Simulation summary

HfO<sub>8</sub>Ti<sub>2</sub>V in Pmmm, #47, -1% [001] uniaxial strain by MACE-MPA-0 (machine-learned potential) → E(ε) − E(0) 1.271 meV/atom, σ (uniaxial, tension positive) -3.676 GPa
ordered Hf<sub>0.5</sub>Zr<sub>0.5</sub>O<sub>2</sub> in Pc, #7, under biaxial strain of -1.6% in the (001) plane by PET-OMAD-S (machine-learned potential) → E(ε) − E(0) 6.673 meV/atom, average in-plane stress (tensile positive) -5.995 GPa
Cl<sub>4</sub>CsIn in P4<sub>2</sub>/nmc, #137, under biaxial strain of -0.75% in the (001) plane by PBEsol → E(ε) − E(0) 0.371 meV/atom, average in-plane stress (tensile positive) -0.134 GPa, orientationally averaged effective hole mass (harmonic average) 5.999 m_0
ordered Zr<sub>0.2</sub>Ti<sub>0.8</sub>N in R-3m, #166, +1% [0001] uniaxial strain by PET-OMat-S (machine-learned potential) → E(ε) − E(0) 1.040 meV/atom, σ (uniaxial, tension positive) 3.311 GPa